Simulation summary

Calculations on Nb substituting for Cr (14-fold site) in Cr (Pm-3n) (1 in 32) with DFT-PBEsol yield a density of states N(E) averaged over approximately EF ± 0.4 eV of 0.818 states/eV per atom.

Calculations on a neutral vacant Zr site in Al₃Au₂Hf₂IrZr (Amm2) (36-atom simulation cell) with r²SCAN+SOC yield a density of states N(E) averaged over approximately EF ± 0.4 eV of 0.508 states/eV per atom.